Al3Ni2W in P4/mmm | PET-OMat-S (machine-learned potential) | elastic stiffness constant C44 119.8 GPa | Poisson's ratio (Voigt–Reuss–Hill average) 0.329 | longitudinal sound velocity vl (polycrystalline) 5.694 km s⁻¹ | S-wave velocity of the polycrystalline material 2.872 km s⁻¹ | elastic Debye temperature θD 406.3 K
AgAu3Cu2 in P4/mmm | EAM (force field) | elastic stiffness constant C44 57.05 GPa | Poisson's ratio (Voigt–Reuss–Hill average) 0.373 | longitudinal sound velocity vl (polycrystalline) 3.460 km s⁻¹ | S-wave velocity of the polycrystalline material 1.556 km s⁻¹ | elastic Debye temperature θD 210.8 K